With r2SCAN, we obtain for Y5AgGa2 (I4/mcm) a CIELAB lightness L* of 78, an a* coordinate in CIELAB color space of 4, a yellowness (b*) of 17 and a C*ab of 17.

With r2SCAN, we obtain for Sr₂CaAl₂Ge₂ (Immm) a CIELAB lightness L* of 73, an a* coordinate in CIELAB color space of -1, a yellowness (b*) of -1 and a C*ab of 1.

With r2SCAN, we obtain for YNi₂P₂ (P4/nmm) a CIELAB lightness L* of 75, an a* coordinate in CIELAB color space of -1, a yellowness (b*) of 0.00 and a C*ab of 1.

With r2SCAN, we obtain for Mn2Ni9As (P4/mmm) a CIELAB lightness L* of 83, an a* coordinate in CIELAB color space of -2, a yellowness (b*) of 3 and a C*ab of 3.